Computed values

Calculations on neutral titanium on the nickel site (Ti_Ni) in MgNiTi2O6 [R3] (40-atom supercell) with PBEsol yield a total spin magnetic moment of the cell of 4 μB and a maximum site-projected spin moment of 1.241 μB. Calculations on an iron substitutional on titanium (Fe_Ti) in a sheet of TiSSe (14.3% Fe substitution) with PBEsol yield a total spin magnetic moment of the cell of 2 μB and a maximum site-projected spin moment of 1.375 μB.